Calculated properties

| Crystal | Space group | Functional | Result |
|---|---|---|---|
| trigonal Ba3ZnNp2O9 | No. 164 | DFT (r2SCAN) | electron mass (in the ab plane) 3.1 m_e; electron mass (along c) 12 m_e |
| Sr2CoRuO6 | C2/m | r2SCAN+U | electron mass (normal to the ab plane) 0.85 m_e; electron mass (along b) 4.2 m_e; electron mass (along a) 24 m_e |
| trigonal CsAgGeF6 | No. 149 | DFT (r2SCAN) | electron mass (in the ab plane) 0.60 m_e; electron mass (along c) 0.76 m_e |
| triclinic C11H8IN3O | No. 2 | r2SCAN+rVV10 | electron mass (at 19° from the normal to the ab plane) 3.4 m_e; electron mass (at 21° from the normal to the bc plane) 12 m_e; electron mass (at 3° from b) 33 m_e |
| triclinic Bi6Ti3TeO18 | No. 1 | DFT (r2SCAN) | electron mass (at 8° from [110]) 0.74 m_e; electron mass (at 8° from [1−10]) 0.80 m_e |
| CsBa2ReO6 | R-3 | DFT (r2SCAN) | electron mass (in the ab plane) 1.5 m_e; electron mass (along c) 1.1 m_e |
| tetragonal KSi | No. 142 | DFT (r2SCAN) | electron mass (in the ab plane) 0.41 m_e; electron mass (along c) 0.43 m_e |
| Li2MnV(PO4)2F2 | P-1 | r2SCAN+U | electron mass (at 7° from [11−1]) 18 m_e; electron mass (at 29° from [1−10]) 28 m_e |
| C17H17BrO4 | P-1 | r2SCAN+rVV10 | electron mass (at 7° from [110]) 5.7 m_e; electron mass (at 4° from the normal to the ab plane) 32 m_e |
| monoclinic AcRe2O8Br | No. 12 | DFT (r2SCAN) | electron mass (along b) 1.2 m_e; electron mass (at 4° from a) 1.3 m_e; electron mass (at 4° from the normal to the ab plane) 5.2 m_e |
| MgPb2As2 | Cmc21 | r2SCAN+rVV10 | electron mass (along c) 0.19 m_e; electron mass (along b) 0.77 m_e; electron mass (along a) 1.1 m_e |
| KGeVS3 | P21/m | DFT (r2SCAN) | electron mass (along b) 2.3 m_e; electron mass (at 15° from the normal to the ab plane) 4.5 m_e; electron mass (at 15° from a) 15 m_e |